Calculated properties

| Crystal | Space group | Method | Transverse elastic wave velocity in the polycrystal [km s⁻¹] | Debye temperature (elastic) [K] |
|---|---|---|---|---|
| AsSbSc₂Se₆ | Pm, No. 6 | PET-OMat-S (machine-learned potential) | 1.675 | 187.2 |
| ZnAlGaSe3Te | P1 | PET-OMAD-S (machine-learned potential) | 2.196 | 247.5 |
| Mg2Au4SeS7 | P1 | GGA-PBEsol | 1.995 | 248.5 |
| As₂BeMgP₂PbSn | P1, No. 1 | SG4 | 2.383 | 276.1 |
| Ni5Ag | P4/mmm | GGA-PBEsol | 2.891 | 427.6 |
| CsAlS₂ (cesium aluminum sulfide) | C2/c, No. 15 | GGA-PBEsol | 1.656 | 176.8 |
| Ti2FeB6 | R-3m | HSE06 | 6.916 | 1112 |
| CdMgSSe | Pm, No. 6 | GGA-PBEsol | 1.977 | 225.8 |
| TaNbAs₂ (tantalum niobium arsenide) | Pc, No. 7 | PET-OMat-S (machine-learned potential) | 3.009 | 382.3 |
| Ca5Te3SSe | Cm | GGA-PBEsol | 2.677 | 290.5 |
| Al₂NP | Pmn2₁, No. 31 | GGA-PBEsol | 4.306 | 586.9 |
| S₃TeZr₄ | Pmm2, No. 25 | GGA-PBEsol | 3.465 | 431.9 |
| Cu₃PtCd₈ intermetallic | Pm-3m, No. 221 | PET-OMAD-S (machine-learned potential) | 1.307 | 162.4 |
| Sc5Al3N8 | Pmmm | GGA-PBEsol | 6.285 | 951.7 |
| Al3B3P4As2 | P3m1 | r²SCAN | 4.718 | 608.3 |
| Mg2As2S4BrCl | Cm | HSE06 | 2.378 | 275.6 |